DFT results

Crystal & Case & Method & Remark & Result \\
\hline
Cl2 adsorbed on hydroxylated α-cristobalite SiO2(101) with 4.9 single Si–OH groups per nm² & molecular adsorbate, areal density 0.61 nm⁻² & rev-vdW-DF2//r2SCAN+rVV10 & the same calculation in r2SCAN+rVV10 missed its lab check & adsorption energy (negative if bound) -0.32 eV \\
AlEt3 adsorbed on Si(110), with one H on each top Si atom & molecular adsorbate, areal density 0.80 nm⁻² & HSE06-D3//r2SCAN+rVV10 & not checked against measurements; counts from the monomer, though the vapour can be largely dimers & adsorption energy (negative if bound) -0.74 eV \\
2,4-dimethyl-1,3-pentadiene adsorbed on hydroxylated α-Al2O3(0001), with 15.3 bridging OH per nm² & molecular adsorbate, areal density 0.73 nm⁻² & rev-vdW-DF2//r2SCAN+rVV10 & not checked against measurements & adsorption energy (negative if bound) -0.68 eV \\
CH3I adsorbed on the Mo(110) surface & - & RPBE//rev-vdW-DF2 & the same calculation in rev-vdW-DF2 missed its lab check & adsorption energy (negative if bound) -0.58 eV; formation energy (against CH4(g), HI(g) and H2(g)) 0.16 eV \\